rhombohedral O21Pb5Se2Ti6 [R-3m, No. 166] was studied in HSE06, on the structure from r2SCAN, of the electrons alone, at long wavelengths, where its birefringence at the HSE06 level equals 0.235 and its n (HSE06) equals 2.366.
Mg(SCN)2 [C2/m] was studied in HSE06, on the structure from r2SCAN, of the electrons alone, at long wavelengths, where its birefringence at the HSE06 level equals 0.409 and its n (HSE06) equals 1.736.
Within HSE06, on the structure from r2SCAN, of the electrons alone, at long wavelengths, rhombohedral B2Na2O6Zr [R-3, No. 148] is found to have a birefringence at the HSE06 level of 0.132 and a n (HSE06) of 1.705.
Within HSE06, on the structure from r2SCAN, of the electrons alone, at long wavelengths, CaLaAlO4 [I4mm] is found to have a birefringence at the HSE06 level of 0.018 and a n (HSE06) of 1.942.
LiBi(CO3)2 [P21/m] was studied in HSE06, on the structure from r2SCAN, of the electrons alone, at long wavelengths, where its birefringence at the HSE06 level equals 0.278 and its n (HSE06) equals 1.859.
indium phosphide (InP) was studied in HSE06, on the structure from r2SCAN+rVV10, of the electrons alone, at long wavelengths, where its birefringence at the HSE06 level equals 0.000 and its n (HSE06) equals 3.010. In the lab, InP (F-43m) shows a refractive index of 3.1 (298 K).
Au2O(SeO3)2 [Pba2] was studied in HSE06, on the structure from r2SCAN, of the electrons alone, at long wavelengths, where its birefringence at the HSE06 level equals 0.277 and its n (HSE06) equals 2.173.
Within HSE06, on the structure from r2SCAN, of the electrons alone, at long wavelengths, NaSbO2 [C2/c] is found to have a birefringence at the HSE06 level of 0.210 and a n (HSE06) of 1.977.